Simulation summary

Sn<sub>6</sub>Cu<sub>3</sub>Au<sub>2</sub>Co (P3m1, trigonal), Ni<sub>Cu</sub> (next to 1 Co, 1 Cu and 6 Sn), 1 in every 9 substituted; r²SCAN; D(E) averaged from about 0.4 eV below to about 0.4 eV above E<sub>F</sub>: 0.415 states/eV per atom
ZnHg<sub>2</sub>S<sub>3</sub> (010) (Cmc2<sub>1</sub>, orthorhombic), 10.5 Å thin film; r²SCAN+D3(BJ)+SOC; electron affinity (EA): 4.66 eV
Pt<sub>8</sub>Ir (I4/mmm, tetragonal); PET-MAD-S 1.6 (machine-learned potential); C<sub>44</sub>: 61.15 GPa; Poisson's ratio (Hill): 0.395; longitudinal wave speed c<sub>L</sub> in a polycrystal: 3.764 km s⁻¹; polycrystalline transverse sound velocity: 1.567 km s⁻¹; Debye temperature from elastic wave velocities: 212.8 K
InNi<sub>6</sub>Ta (P4/mmm, tetragonal), Mn<sub>Ni</sub> (next to 2 In, 8 Ni and 2 Ta), 1 in every 24 substituted; MACE-MPA-0 (machine-learned potential); substitution energy: 0.65 eV
V5Al (Cmmm); MACE-MPA-0 (machine-learned potential); lowest optical phonon frequency at Γ (imaginary shown as negative): 124.9 cm-1
Ti<sub>4</sub>TaC<sub>5</sub> (001) (I4/m, tetragonal), 4.3 Å thin film; HSE06; calculated E<sub>gap</sub>: 0.00 eV
CuRhMg<sub>4</sub> (100) (I422, tetragonal), 6.3 Å thin film; PBEsol; D(E) averaged from about 0.2 eV below to about 0.2 eV above E<sub>F</sub>: 0.427 states/eV per atom
B20 NiSi (P213), Sn substituting for Ni, 1 in 16; HSE06; D(E) averaged from about 0.4 eV below to about 0.4 eV above E<sub>F</sub>: 0.231 states/eV per atom
ScBiSb2Se6 (Cm); rVV10; calculated E<sub>g</sub> (direct): 0.648 eV
Cr<sub>8</sub>BC<sub>3</sub> (C2, monoclinic); PET-OMat-S (machine-learned potential); average volume per atom: 9.0 A^3/atom
Mn<sub>2</sub>As<sub>2</sub>O<sub>7</sub> (110) (C2/m, monoclinic), 5.2 Å thin film; LDA (remark: not the ground state); calculated E<sub>gap</sub>: 1.28 eV
AlInI<sub>4</sub> (P2<sub>1</sub>/m, monoclinic), v<sub>I</sub> (q = 0) (site 4 of 6), calculated in a cell of 24 atoms; r²SCAN+rVV10; average outward displacement of the defect's nearest neighbors: -0.189 angstrom; largest displacement of a host atom: 0.255 angstrom
CuUPO (P4/nmm, tetragonal); r²SCAN; total magnetic moment per atom: 0.50 Bohr magnetons per atom
Ga5As3Se3 (Pmm2); PET-OMAD-S (machine-learned potential); compression modulus: 44 GPa
PdLa<sub>2</sub>O<sub>2</sub> (I4/mmm, tetragonal); r²SCAN; average volume per atom: 20.7 A^3/atom
ZnMg<sub>3</sub>O<sub>4</sub> (Cm, monoclinic), Au<sub>Mg</sub> (site 1 of 3), 1 in every 12 substituted; LDA (remark: doubtful: it includes the strain energy of another functional's geometry); substitution energy: 7.69 eV